First-principles data

| Crystal | Symmetry | Case | Functional | Remark | Result |
|---|---|---|---|---|---|
| wurtzite-structure GaN with 33.3% of its cation sites occupied by Nd | - | zero pressure, one Ga32Nd16N48 SQS | LDA | not checked against measurements | lattice constant a 3.391 Å; c-axis lattice constant 5.386 Å |
| the reaction SiH3F* → SiH3* + F* on Ni/Si-terminated NiSi(111) | - | - | harmonic transition-state theory on RPBE//rev-vdW-DF2 | the reactant is unbound in this method, so this means little | lg(k_fwd/s⁻¹) at 200 °C 3.2; lg(k_fwd/s⁻¹) at 300 °C 4.7; lg(k_fwd/s⁻¹) at 400 °C 5.8 |
| α-quartz SiO2 | P3221 | complex formed by a nitrogen atom occupying an oxygen lattice site and a nitrogen atom occupying an oxygen lattice site, charge -1, spin 1/2, about C1 symmetry, nucleus: Si with 2 N at 1.64 to 1.67 Å and 2 O at 1.65 Å, 1.67 Å from the atom with the most spin | r2SCAN on HSE06 geometries | HSE06, which gave the structure, may spread the hole too far | net unpaired spin inside the atomic Voronoi polyhedron -0.018 electrons |
| the gas-phase reaction InH2(iPr) → InH3 + propene | - | - | CCSD(T)//PBE0-D3(BJ) | not checked against measurements | enthalpy of activation, ΔH‡, at T = 298 K for one step 144.9 kJ mol⁻¹ |
| amorphous In-Ga-Zn-O (In:Ga:Zn = 2:1:1) | - | In atom (bonded to 6 O; 2.56 Å from the defect) at interstitial H (charge +1; as a hydroxyl; nearest metals Ga at 2.4 Å, In at 2.5 Å, Zn at 2.6 Å, In at 2.6 Å and Zn at 3.0 Å) | HSE06 on r2SCAN geometries | such values missed their lab check, which had only other elements; a learned potential made the glass; the sign means little, as η is near 1 | ¹¹⁵In quadrupolar coupling constant C_Q 188 MHz |
| amorphous Si3N4 with 4.3 NH2 and 4.3 NH per 100 Å² of surface | - | MoO2Cl2 adsorbed on a full inhibitor layer of 2,2,6,6-tetramethyl-3,5-heptanedione (enol) (bound by Hthd + NH2* → C11H19O2* + NH3; 1.7 per nm²), less one molecule per cell,, surface cell area 1.16 nm², p = 10 Pa | transition-state theory on rev-vdW-DF2//r2SCAN+rVV10 | not checked against measurements; one patch of a glass that a learned potential made; the reference layer relaxed to a lower form; the slab has a lower form; with estimated vibrations | lg θ_eq for molecular adsorption at 400 °C, with no reactions considered -6.2 |
| trilayer MoSe2–WSe2–MoSe2 stacked AbA–BcB–CbC from the bottom up | - | site letters run upward, cations lowercase and anions uppercase, layers constrained to equal in-plane lattice constants | LDA | not checked against measurements; the LDA lacks long-range dispersion | interlayer adhesion energy per interface 13.04 meV Å⁻² |
| InF3 (01-12) | - | ligand transfer F* + Hhfac → hfac* + HF, which hands hfac to a top In atom (originally bonded to 6 F), in-plane supercell area: 1.17 nm2 | HSE06-D3(BJ)//r2SCAN+rVV10 | r2SCAN+rVV10 missed its lab check on barriers; the product has a lower form | overall barrier including desorption (largest rise from any state to a later one) 1.34 eV |
| clean Si(001)-(2×1) surface, ε_xx = ε_yy = −3.0% | - | reaction Sn (adatom) + Si (top layer) → Sn (top layer) + Si (adatom) (incorporation of an adatom), 2.22 nm² simulation cell | HSE06-D3(BJ)//r2SCAN+rVV10 | not checked against measurements | incorporation energy (negative if favourable) 0.30 eV |
| intact O2 molecule in the interstitial space of amorphous In–Ga–Zn oxide (In/Ga/Zn = 4/1/1) | - | mean over sites beside voids | r2SCAN | a learned potential made the glass; not checked against measurements, and a related check on crystals missed | (0/2-) level's depth below the conduction band minimum 0.26 eV; (0/-) level's depth below the conduction band minimum 0.34 eV; (-/2-) level's depth below the conduction band minimum 0.18 eV |
| amorphous Ga2O3 (a-Ga2O3) | - | Ga atom (bonded to 5 O at 1.81 to 2.30 Å) (the higher in coupling of 2 such), defect-free, melt-quenched sample 1 | r2SCAN | such values missed their lab check; a learned potential made the glass | C_Q(⁷¹Ga) 17.4 MHz; electric field gradient asymmetry parameter 0.11 |
| clean Cu(111) | - | ordered monolayer of the alkyne C6H10 (R-C≡CH → RCC* + ½ H2, R = butyl), surface density 4.55 molecules per nm², 1 in each cell | rev-vdW-DF2 | not checked against measurements | energy of reaction per attached molecule starting from the unfunctionalised substrate and the gas (negative if downhill) -0.92 eV; energy change per unit area on reaction of the gas with the uncoated surface (negative if energy is released) -4.2 eV/nm²; work function of the surface without the monolayer 5.06 eV |
| the gas-phase reaction Y(NiPr2)3 → Y(NHiPr)(NiPr2)2 + propene | - | - | ωB97M(2)//PBE0-D3(BJ) | not checked against measurements | reaction enthalpy at 298 K 82.8 kJ mol⁻¹ |
| InGaZnO4 in a low-density amorphous state at 5.24 g/cm³ | - | O atom (bonded to 2 In and 2 Zn; 3.32 Å from the defect) at interstitial H (charge -1; as a hydroxyl; nearest metals Zn at 2.5 Å, In at 2.7 Å, In at 2.7 Å, Zn at 3.1 Å and In at 3.3 Å) | LAK on r2SCAN geometries | such values missed their lab check; a learned potential made the glass; it may ionize in a larger cell; metals trap two of the electrons, and in HSE06 such forms are almost never as stable as charge +1; includes a lasting rearrangement of the glass | NQCC C_Q for ¹⁷O 3.73 MHz |
| aqueous-phase ligand exchange equilibrium [In(NH2OH)2(H2O)4]³⁺ + NH2OH ⇄ [In(NH2OH)3(H2O)3]³⁺ + H2O | - | ligand, in any protonation state: hydroxylamine | ωB97M-V/SMD//B3LYP-D4 with 12 explicit outer waters | this method missed its lab check; the method's mean absolute error on like measurements is 1.8 log units | log K for binding at 25 °C 1.1; ΔG° of reaction at 25 °C -6.4 kJ mol⁻¹ |
| HCOOH* dissociation into HCO* and OH* on Mo(110) with 2.7 preadsorbed CH2CHCH2 per nm² | - | periodic surface cell of 1.12 square nanometres | harmonic transition-state theory on RPBE//rev-vdW-DF2 | may be too fast, as any rise to the separated fragments isn't counted | log10 of the reverse rate constant in s⁻¹ at 300 °C, per site at unit coverages -3.0 |